Calculated properties

Crystal; Space group; Case; Theory; Remark; Result
V_O near the a-Al2O3/a-InGa3Zn2O8 interface; -; 1.2 Å into the amorphous Al2O3 from interface 1, total charge 0, reaction: the O vacancy + H2 → 2 H on its cations; r²SCAN+rVV10 + transition-state theory with a kT/h prefactor; "one path at one site in one model; the products have a lower arrangement; not checked against measurements"; "zero-point-corrected log10 of the reverse reaction rate in s⁻¹ at 125 °C 3.0; zero-point-corrected log10 of the reverse reaction rate in s⁻¹ at 400 °C 7.3"
elementary step Ru(C2H5)* + * → Ru* + C2H5* on Ru(10-11); -; -; harmonic transition-state theory on optB88-vdW//rev-vdW-DF2; "the same calculation in rev-vdW-DF2 missed its lab check on barriers; an earlier saddle may be higher"; "200 °C forward rate constant, log10(k/s⁻¹) 6.5; 300 °C forward rate constant, log10(k/s⁻¹) 7.4; 400 °C forward rate constant, log10(k/s⁻¹) 8.1; log₁₀(k_−1/s⁻¹), reverse step, per site with θ = 1 for each reacting adsorbate, T = 300 °C 9.5"
pseudomorphic monolayer of W on Mo(110); -; -; r²SCAN+rVV10; the added element's arrangement is assumed; εd − EF of surface-layer W -0.01 eV
amorphous oxide of In and Ga in the atomic ratio 1:5; -; "O atom (bonded to 2 In and 2 Ga; 3.96 Å from the defect) at an O vacancy holding two H (charge +2; as one H on metal and a hydroxyl; the missing O was bonded to 1 In and 3 Ga; nearest metals Ga at 1.9 Å, Ga at 2.2 Å, Ga at 2.3 Å, In at 2.5 Å and Ga at 3.6 Å)"; r2SCAN; "such values missed their lab check; a learned potential made the glass; the sign means little, as η is near 1"; "¹⁷O QCC (C_Q) -2.02 MHz; asymmetry parameter η of the electric field gradient tensor 0.93"
bare C54-TiSi2(001); -; "reaction RuCp2 → C10H9Ru* + H* (by C-H scission, with further changes of bonds; RuCp2 = bis(cyclopentadienyl)ruthenium), 1.57 nm² cell"; rev-vdW-DF2//r²SCAN+rVV10; "not checked against measurements; other bonds change too; the slab has a lower form"; energy change from isolated reactants to adsorbed products, surface annealed -2.94 eV
the Σ3 (111)[1-10] symmetric tilt grain boundary in fluorite NiSi2; -; -; r2SCAN; -; "d_min(Ni-Ni) 3.75 Å; closest Ni-Si approach 2.23 Å; d_min(Si-Si) 2.40 Å"
a free-standing (100) film of 6 cation layers cut from antipolar orthorhombic (Pbca) Hf0.5Zr0.5O2; -; indexed on a 10.0 × 5.2 × 5.1 Å cell, Hf and Zr in alternate planes, with 4 H2O taken up on each face per 27 Å² cell; one-shot HSE06 on r²SCAN+rVV10 orbitals and geometries; "not checked against measurements; some molecules are loosely bound and turn easily; sensitive to the arrangement of H; the k-mesh can miss a band edge"; "VBM depth below the mean vacuum level of the two faces 8.68 eV; electron affinity referenced to the mean vacuum level of the two surfaces 2.87 eV; theoretical energy band gap (counting any surface states) 5.81 eV"
amorphous oxide with a metal composition of In:Ga:Zn = 2:2:1; -; O atom (bonded to 2 In and 2 Ga at 1.88 to 2.39 Å), defect-free quenched configuration #3; LAK on r²SCAN geometries; "such values missed their lab check; a learned potential made the glass"; ¹⁷O QCC (C_Q) 2.42 MHz
a-BN with sp² hybridization; -; one Xe atom; transition-state theory on r²SCAN+rVV10; "not checked against measurements; the glass is a bond-switching model; uncertain by an order of magnitude or more; a real film may be far more permeable"; "log10 of the permeation coefficient in mol/(m·s·Pa) (low-pressure limit, 25 °C, median of 5 cells) -95.5; log10 of the permeation coefficient in mol/(m·s·Pa) (low-pressure limit, 200 °C, median of 5 cells) -65.5; log10 of the permeation coefficient in mol/(m·s·Pa) (low-pressure limit, 400 °C, median of 5 cells) -50.3"
vapor-phase elimination of atomic F from CH2FO to give HCHO; -; parent molecule: fluoromethoxy radical; CCSD(T)//ωB97X-D3(BJ); not checked against measurements; BDE at 0 K 1.74 eV
an O vacancy with added 2 H near the interface of amorphous Al2O3 on amorphous InGaZn4O7; -; 0.7 Å into the amorphous Al2O3 from interface 1; TASK; "one site in one model; the passivant doesn't stay bonded at the defect; includes a wider rearrangement of the stack; the same calculation in HSE06 missed its lab check"; (+4/+2) charge transition level above the VBM of amorphous InGaZn4O7 1.63 eV
N on O's site in amorphous In-Ga-Zn oxide (In:Ga:Zn = 2:1:3); -; at an O site originally bonded to Zn at 1.85 Å, Zn at 2.10 Å, In at 2.15 Å, Fermi level at the conduction band minimum, against ½N2 and ½O2; r2SCAN; "a learned potential made the glass; not checked against measurements, and a related check on crystals missed; a single hole may be bound too weakly; one site in one model"; defect formation energy, q = 0 4.51 eV
AuAl; P2_1/m; Al excess of 0.2 at.%, monoclinic cell setting with β = 92°; r²SCAN + dilute-defect thermodynamics; this method missed its lab check on diffusion in compounds; "effective activation energy at 300 °C of diffusion by the Al vacancy, formation plus migration (across (100)) 2.11 eV; effective activation energy at 300 °C of diffusion by the Au interstitial, formation plus migration (across (100)) 3.24 eV"
bare (110) face of tungsten; -; "reaction HfCp(NMe2)3 → Hf(C5H5)(NMe2)2* + NMe2* (HfCp(NMe2)3 = (cyclopentadienyl)tris(dimethylamido)hafnium) at a full inhibitor layer of hexanethiol (bound by HexSH → C6H13S* + ½ H2; 6.1 per nm²), less one molecule per cell,, A = 1.48 nm² per cell"; rev-vdW-DF2//r²SCAN+rVV10; "not checked against measurements; from a constrained structure, not a true saddle; the inhibitors move aside, over an unknown barrier; the reference layer relaxed to a lower form"; "energy of the transition state with respect to the separated reactants 8.53 eV; activation barrier relative to the adsorbed state 9.22 eV; change in transition-state energy due to the inhibitor (inhibited − uninhibited, most favorable site on each) 10.91 eV"
CH2F + CH3 dissociation channel of the isolated C2H5F molecule; -; parent molecule: fluoroethane; PBE0-D3(BJ)//ωB97X-D3(BJ); not checked against measurements; BDE at 0 K 3.83 eV
gas-phase reaction GeH3Me → GeH2 + CH4; -; -; ωB97M(2)//PBE0-D3(BJ); not checked against measurements; enthalpy of reaction at 298 K 135.2 kJ/mol
Si0.5Ge0.5(100)-2×1 capped with one Cl per dimer atom; -; etch step H(g) → H (on its neighbour Si), with the surface's Ge-Si parted (the first reaction of H• near the Ge-Si dimer bond of (*Si)2(*SiCl)GeCl), one Si at the site coordinated before the step to Cl at 2.04 Å and Ge at 2.38, 2.39 and 2.46 Å, 1.22 nm² simulation cell; rev-vdW-DF2//r²SCAN+rVV10; "not checked against measurements; its electronic state is in doubt; one random arrangement of the alloy"; reaction energy from the separated reactants to the product -1.30 eV
the reaction AlCl2F* → AlCl2* + F* on Al-terminated Al3Ti(110); -; -; harmonic transition-state theory on r²SCAN+rVV10//rev-vdW-DF2; the same calculation in rev-vdW-DF2 missed its lab check on barriers; "200 °C forward rate constant, log10(k/s⁻¹) 5.8; 300 °C forward rate constant, log10(k/s⁻¹) 7.1; 400 °C forward rate constant, log10(k/s⁻¹) 8.0; log₁₀(k_−1/s⁻¹), reverse step, per site with θ = 1 for each reacting adsorbate, T = 300 °C 10.9; log10 of the reactive sticking probability at 300 °C 0.0"
Ru(EtCp)2 adsorbed on bare Ge(100), with buckled dimers (p(2×2)); -; coverage 0.78 × 10¹⁴ cm⁻², molecular state; rev-vdW-DF2//r²SCAN+rVV10; the same calculation in r2SCAN+rVV10 missed its lab check; electronic adsorption energy ΔE_ads, exothermic negative -0.95 eV
the aqueous cleavage of the Ga-N bond of [Ga(OH)3-NH2]⁻ (a cluster model of GaN in an alkali) by acid hydrolysis with H3O⁺; -; 3 further explicit waters, etchant at 1 mol/L, hydrolysis; PBE0-D3(BJ)/SMD//B3LYP-D4; "this method missed its lab check; the metal has fewer neighbors than in many solids, so may react far more easily than its film; the metal may hold too few waters; ωB97M-V's barriers on metals are below measured ones"; "Gibbs free energy barrier at 25 °C (largest rise from the reactants or any preceding minimum) 41.8 kJ/mol; log10 of the per-bond transition state theory rate in s⁻¹ at 25 °C in 1 M etchant 5.5"
TaI5(ads) on TaSi2(10-12) with Si termination; -; -; optB88-vdW//rev-vdW-DF2; "the same calculation in rev-vdW-DF2 missed its lab check on binding energies; some starts fell apart, so it may be short-lived"; "harmonic ΔG_ads at 200 °C, 10 Pa -1.15 eV; harmonic ΔG_ads at 300 °C, 10 Pa -0.86 eV; harmonic ΔG_ads at 400 °C, 10 Pa -0.57 eV"
CuAl2; I4/mcm; Al vacancy (VAl); RPBE; the same calculation in r2SCAN missed its lab check on diffusion in compounds; "migration barrier perpendicular to the c axis 0.54 eV; basal-plane diffusion activation energy Q, E_f + Em, stoichiometric composition at 300 °C 1.68 eV; c-axis migration barrier 0.54 eV; Q∥c (formation plus migration), stoichiometric crystal at 300 °C 1.68 eV"
process RhHCl(g) + e⁻ → RhCl(g) + H⁺(g) + 2e⁻; -; -; CCSD(T)//ωB97X-D3(BJ); not checked against measurements; reaction threshold energy from thermochemistry at 0 K 16.20 eV
acid hydrolysis of the Si–Si bond in the silicon cluster model SiH2(SiH3)-SiH3 by H3O⁺ in aqueous solution; -; with 3 extra water molecules treated explicitly, 1 mol L⁻¹ etchant, direct pathway involving no adduct; DLPNO-CCSD(T)/CBS//B3LYP-D4 plus ωB97M-V/SMD solvation; "this method missed its lab check; probably too high, as the hydronium must stay beside the bond"; "Gibbs free energy barrier at 25 °C (largest rise from the reactants or any preceding minimum) 193.4 kJ/mol; log10 of the per-bond transition state theory rate in s⁻¹ at 25 °C in 1 M etchant -21.1"